- reaction TiCpCl3* + SiH3* → TiCpCl2* + SiH3Cl* on Si/Ti-terminated Ti5Si3(0001): rev-vdW-DF2 (remark: the program warned about an electronic state) Ti-Cl distance in the transition state (breaking bond) 2.58 Å, Cl-Si distance in the transition state (forming bond) 2.54 Å, magnitude of the transition state's imaginary frequency (rigid slab) 128 cm-1, net Bader charge on the adsorbate in the transition state -0.87 e, zero-point correction to the forward barrier -0.02 eV